DFT (r2SCAN) gives Cs2AuH5 (I4mm) a calculated minimum direct energy gap of 1.673 eV.

DD-r2SCANH gives Sn₂Ge₃S₂Te₃ (Cm) (uniaxially strained by +1% along [100]) a calculated minimum direct energy gap of 0.858 eV.

hybrid DFT (HSE06) predicts that Rb3BAs2 (C2/c) (at 3 GPa) has a calculated minimum direct energy gap of 2.425 eV.

HSE12 predicts that SrS₂ (I4/mcm) has a calculated minimum direct energy gap of 3.268 eV.

hybrid DFT (HSE06) predicts that ordered Al₀.₅In₀.₅N (Pmc2₁) has a calculated minimum direct energy gap of 2.525 eV. Experimentally, Al0.5In0.5N (alloy, wurtzite, P63mc) has an optical gap of 2.56 eV (film, sputtered on sapphire, degenerate n-type 10^20-10^21 cm-3, Burstein-Moss shifted).

mBJ predicts that brownmillerite In₂Sr₂O₅ (Ima2) (-1.2% isotropic strain within the (100) plane) has a calculated minimum direct energy gap of 2.642 eV.

hybrid DFT (HSE06) gives SnSrNa₂S₄ (I-42m) a calculated minimum direct energy gap of 3.551 eV. Experiment gives SnSrNa2S4 (trigonal, R3c) a band gap of 3.12 eV.

hybrid DFT (HSE06) predicts that wurtzite CdS (P63mc) has a calculated minimum direct energy gap of 1.993 eV. Experimentally, it has a band gap of 2.4 eV (greenockite).

HSE06+D3(BJ) gives AsTeBr (P6₃mc) (at the lattice parameters of AsSeBr) a calculated minimum direct energy gap of 1.442 eV.

DD-r2SCANH gives CaIrO3-type MgSiO₃ (uniaxially strained by +2% along [010]) a calculated minimum direct energy gap of 8.783 eV. In the lab, unstrained MgSiO3 (enstatite, Pbca) shows a band gap of 8.8 eV (300 K, normal-incidence specular reflectance).

HSE12 predicts that RbNa2Sc3Se6 (Cm) has a calculated minimum direct energy gap of 3.278 eV.

hybrid DFT (HSE06) gives CdBaOSe (P6₃mc) (+0.75% isotropic strain within the (0001) plane) a calculated minimum direct energy gap of 2.602 eV.